an extra Cu atom in amorphous Na2Si2O5, charge +1, mean over cells; RPA on r2SCAN's orbitals (remark: not checked against measurements; a learned potential made the glass; a saddle is unconfirmed; a lower path may be missing; from 1 of 2 cells); correction to the r2SCAN barrier for migrating 10 Å from the lowest-energy site: 0.00 eV
gaseous NH2CH2CH2CH2; ωB97M-V//ωB97X-D3(BJ) (remark: not checked against measurements); adiabatic electron affinity: 0.21 eV
BCl3 + SiCl3 → BCl2 + SiCl4 (abstraction, gas phase); ωB97X-D3(BJ); entropy of the doublet transition state relative to the separated reactants at 298 K and 1 bar: -167.6 J/(mol K); ZPE correction to the doublet barrier height measured from the isolated reactants: 0.9 kJ/mol
freestanding ZrO2 membrane with (110) faces and 6 cation layers, derived from the tetragonal P42/nmc polymorph, indexing cell 3.6 × 3.6 × 5.2 Å, biaxial strain: +3%, adsorbates: none, symmetry: constrained; one-shot HSE06 on r2SCAN+rVV10 orbitals and geometries (remark: not checked against measurements; keeps its phase only while its symmetry is held; the k-mesh can miss a band edge); two-surface average ionization energy (IE): 7.77 eV; electron affinity E_vac − EC (avg. of both sides): 3.28 eV; calculated E_gap (counting any surface states): 4.49 eV
SiI2CH3 on Si-terminated tetragonal MoSi2(112); rev-vdW-DF2; shortest adsorbate-surface Si-Si bond length: 2.34 Å; length of the C–H bond in the adsorbed state: 1.10 Å; length of the C–Si bond in the adsorbed state: 1.87 Å; longest intra-adsorbate Si-I bond length: 2.50 Å
amorphous In-Ga-Zn-O (In:Ga:Zn = 2:2:1), O atom (bonded to 1 In and 3 Ga; to 1 In and 2 Ga without the defect; 3.47 Å from the defect) at interstitial H (charge -1; as a hydroxyl; nearest metals Zn at 2.5 Å, Ga at 2.5 Å, In at 2.7 Å, Ga at 2.8 Å and Ga at 2.8 Å); r2SCAN (remark: such values missed their lab check; a learned potential made the glass; metals trap two of the electrons, and in HSE06 such forms are almost never as stable as charge +1); nuclear quadrupole coupling constant C_Q of ¹⁷O: -2.24 MHz; quadrupolar asymmetry parameter ηQ: 0.67
low quartz (SiO2), vacancy-F pair (VO–FO), ground-state configuration in each charge state; r2SCAN (remark: not checked against measurements); relaxation volume of the defect with charge -1, electron chemical potential at the VBM: -9.9 Å³; relaxation volume in charge state -1 with the Fermi level at the conduction band minimum: -24.8 Å³; dE_f/dε_∥ ((001) biaxial strain, tension positive, charge state -1, EF = E_VBM): 19 meV/%; dE_f/dε for uniaxial stress ∥ [100] (ε > 0 in tension, q = -1, EF = E_VBM, min. over orientations): -16 meV/%; maximum strain derivative of the defect formation energy over orientations, uniaxial tension along [100], charge state -1, Fermi level at the VBM: 35 meV/%
gas-phase dissociative electron attachment e⁻ + Mg(NHMe)2 → Mg(NHMe) + NHMe⁻; PBE0-D3(BJ)//ωB97X-D3(BJ) (remark: not checked against measurements); thermochemical onset at 0 K: 2.67 eV
the gas-phase dissociative ionization e⁻ + BeF2 → BeF⁺ + F + 2 e⁻; B2GP-PLYP-D3(BJ)//ωB97X-D3(BJ) (remark: not checked against measurements); thermochemical onset at 0 K: 16.19 eV
amorphous silicon oxycarbide with 9% C and no H (modelled as Si42C10O64), one He atom, at one cell's lowest site, centred 2.94 Å from the nearest atom of the undisturbed glass, closest contact He to O 2.94 Å, at rest; r2SCAN+rVV10 (remark: the glass is a bond-switching model); Bader atomic charge Q(He): -0.01 e; largest single-atom displacement of the glass network: 0.00 Å; deformation energy of the glass: 0.00 eV
the reaction CC(O)CHC(CF3)O* → CHC(CF3)O* + CCO* on Ru(0001); rev-vdW-DF2; transition-state C–C bond length for the bond being broken: 1.73 Å; TS imaginary mode frequency with a frozen slab (absolute value): 262 cm-1; transition-state net Bader charge of the adsorbate: -1.35 e; ZPE correction to the forward barrier: -0.11 eV
isolated neutral Cu–W diatomic system, lowest electronic state obtained, classical binary collision, repulsive part of the potential only, energy in the centre-of-mass frame; scalar-relativistic ωB97M-V (remark: not checked against measurements); transport cross section at 100 eV: 4.17 Å²; transport cross section at 300 eV: 2.71 Å²; transport cross section at 1000 eV: 1.58 Å²; transport cross section at 3000 eV: 0.895 Å²
O vacancy with added H near the interface of amorphous Al2O3 on β-Ga2O3(-201), in the amorphous Al2O3, 1.1 Å away from interface 1; HISS (remark: one site in one model; not checked against measurements); H binding energy at fixed charge state q = +1 (free-atom reference, positive = bound): 3.84 eV; binding energy (positive if bound) relative to a free H atom (Fermi level at the CBM of β-Ga2O3): 2.61 eV
second transition state in the aqueous cleavage of the Si-O bond of Si(OH)2-O in the ring Si(OH)2O(SiH2O)3 (a cluster model of SiO2) by water (helped by H3PO4), 3 further explicit waters, etchant at 1 mol/L, associative path; at this point: H transfer; ωB97M-V/SMD//B3LYP-D4; Wiberg bond index of the Si–O bond to the leaving group: 0.41; central Si atomic charge (IAO): 1.86 e; leaving O atom charge (IAO): -0.90 e
rock salt GaN with Ca on 8.33% of the cation sites and Si on 8.33% of the cation sites, stress-free, one quasi-random Ga40Ca4Si4N48 cell; r2SCAN+rVV10; average effective coordination number of N: 5.3; average bond distance of N to its bonded neighbors: 2.081 Å
α-quartz GeO2 (P3121), vacant Ge site (VGe), charge -3, spin 1/2, about C1 symmetry, nucleus: Ge with 4 O at 1.73 to 1.77 Å, 1.77 Å from the atom with the most spin; r2SCAN on HSE06 geometries (remark: this charge is never the stable one); CQ(⁷³Ge): 10.3 MHz; ∫(ρ↑ − ρ↓) dV over the atom's Voronoi cell: -0.009 electrons
random bcc W0.25Ta0.75 at a shear displacement of b/2 on the (110) plane (b = 1/2[1-11]), before any segregation; PBEsol on r2SCAN geometries (remark: not checked against measurements); generalized stacking-fault energy γ_GSF: 1025 mJ/m²
N2O adsorbed on a bare InP(110) slab, 0.68 intact molecules per nm²; r2SCAN+rVV10 (remark: at best metastable, as a reacted form is lower in r2SCAN+rVV10); q_ads (Bader, net): -0.03 e; vacuum level shift upon adsorption: -0.19 eV
gas-phase reaction Rh(allyl)(cod) + NH3 → Rh(NH2)(cod) + propene, cod: 1,5-cyclooctadiene; transition-state theory on PBE0-D3(BJ) (remark: not checked against measurements; the saddle lies below the separated products; the barrier from the reactants' complex may be much higher); common logarithm of the pseudo-unimolecular rate constant in s⁻¹ at 200 °C with the co-reactant at 100 Pa: -5.2; common logarithm of the pseudo-unimolecular rate constant in s⁻¹ at 300 °C with the co-reactant at 100 Pa: -4.0; common logarithm of the pseudo-unimolecular rate constant in s⁻¹ at 400 °C with the co-reactant at 100 Pa: -3.0
antimony-doped P6₃mc ZnO with 1.39% substitution on the zinc sublattice (5.9×10²⁰ dopant atoms/cm³), periodic doping, neutral charge state, lattice vectors held at pristine r2SCAN values, 3m symmetry at the dopant, SOC off; TASK on r2SCAN geometries (remark: the same calculation in HSE06 missed its lab check; another form is close in energy, and other methods may prefer it); Fermi energy measured from the top of the valence band: 2.910 eV; absorption-edge blueshift: 0.937 eV; optical effective mass of electrons m*_opt: 0.432 m₀; unscreened plasma frequency: 1.37 eV
reaction [Pd(H2O)4]²⁺ ⇌ [Pd(OH)(H2O)3]⁺ + H⁺ in aqueous solution; r2SCAN-D4/SMD//B3LYP-D4 with 12 explicit outer waters (remark: the same calculation in ωB97M-V/SMD missed its lab check; the method's mean absolute error on like measurements is 2.6 log units; a structure keeps a stray imaginary mode); −log₁₀ Ka (T = 25 °C): 0.1
[Mn(C3H4N2)(H2O)5]²⁺(aq), octahedral, sextet, ligand bound by 1 ring N, protonated at ring N; ligand, in any protonation state: imidazole; B3LYP-D4/C-PCM with no outer waters; d(O–H) of the most positively charged hydrogen: 0.971 Å; ZPE: 505.6 kJ/mol; Mn coordination number: 6
isolated neutral Ca–Pb diatomic system, lowest-lying state found, measured from the free-atom dissociation limit; scalar-relativistic CCSD(T) (remark: not checked against measurements; lacks spin-orbit coupling, which matters here); pair potential V(r) at r = 1.6 Å: 21.68 eV; pair potential V(r) at r = 1.8 Å: 10.92 eV; pair potential V(r) at r = 2 Å: 5.562 eV; pair potential V(r) at r = 2.2 Å: 2.514 eV; pair potential V(r) at r = 2.4 Å: 0.628 eV; pair potential V(r) at r = 2.6 Å: -0.357 eV
SiH2Cl2(ads) → SiH2Cl(ads) + Cl(ads) on C54 TiSi2(111) (Si termination, N(CH3)2 precoverage 3.7 nm⁻²), in-plane cell area 1.36 nm²; rev-vdW-DF2 (remark: this method missed its lab check on clean surfaces' barriers; the layer rearranges into a higher form than its reference, and a lower one may exist; it binds differently on the clean surface; the clean surface's value is doubtful); ΔΔE_TS (covered − clean, each vs. gas phase): 0.98 eV